DFT results

* SiHOC(CF3)(CHC(CF3)(O)) adsorbed on Ir(111): rev-vdW-DF2 (remark: this method missed its lab check) formation energy, gas references H2O, CH4, SiH4, HF and H2 6.14 eV
* wurtzite-type ZnO with lithium substituted on 8.33% and indium on 8.33% of the cation sites, 0 GPa, Zn40Li4In4O48 quasirandom supercell, single configuration: LDA (remark: not checked against measurements; the gap is narrow, which makes responses unsure) piezoelectrically stiffened longitudinal sound velocity along the c axis 5.80 km/s
* free pair of neutral palladium and tin atoms, lowest state found, impact parameter b = 0, vs. E_cm: scalar-relativistic ωB97M-V (remark: not checked against measurements) distance of closest approach r_0 at E = 1000 eV 0.712 Å, distance of closest approach r_0 at E = 3000 eV 0.515 Å
* amorphous Si3N4 with 4.3 NH2 and 4.3 NH per nm² versus amorphous SiO2 with 4.1 OH per nm², initial uptake of HfCl4 after the inhibitor butanal (100 Pa; a layer with a one-molecule gap in each cell wherever it stays), precursor at 10 Pa: transition-state theory on r²SCAN+rVV10 (no better than guessing on published processes) (remark: this method missed its lab check on sticking probabilities; first steps on ideal surfaces, not a film's selectivity; one patch of a glass that a learned potential made; the slab has a lower form; this approach missed its lab check on selectivity) base-10 logarithm of the uptake rate on Si3N4 normalized to that on SiO2 at 150 °C 0.0, base-10 logarithm of the uptake rate on Si3N4 normalized to that on SiO2 at 250 °C 0.0, base-10 logarithm of the uptake rate on Si3N4 normalized to that on SiO2 at 350 °C 0.0